ZnCaSrP2 in Cmc21, no. 36, -3% biaxial strain in the (001) plane by r²SCAN -> calculated band gap 1.16 eV
Ga3PBi2 in P4/mmm, no. 123 by MS-PBEl -> calculated band gap 0.00 eV
Mg4SSe3 in Amm2, +3.6% biaxial strain in the (001) plane by r²SCAN -> calculated band gap 3.10 eV
Au2Ni in Cmmm, no. 65, Amm2 order by PBEsol+DMFT -> calculated band gap 0.00 eV
tricalcium aluminate in I4/mmm, no. 139 by r²SCAN -> calculated band gap 3.21 eV
MnNiS2 in P-4m2 by vdW-DF-cx -> calculated band gap 0.00 eV
NbAl4C5 in I4/m, no. 87 by HSE -> calculated band gap 0.00 eV
α-mercury sulfide, +1.5% biaxial strain in the (11-20) plane by r2SCAN+rVV10 -> calculated band gap 1.96 eV; vs experiment: unstrained HgS (α (cinnabar), P3121): band gap 2.03 eV (298 K, direct)
CoPt2Cu2 in P-3m1, +2.4% uniaxial strain along [0001] by OFR2 -> calculated band gap 0.00 eV
C28H24N2O4Te4 in P-1, no. 2 by HSE06+D3 -> calculated band gap 1.53 eV
strontium titanate in Amm2, no. 38, on the lattice of BaTiO3 by HSE -> calculated band gap 3.73 eV; vs experiment: unstrained SrTiO3 (perovskite): band gap 3.2 eV (approximate value)
Na2Se5 in C2/m, no. 12 by r²SCAN -> calculated band gap 0.60 eV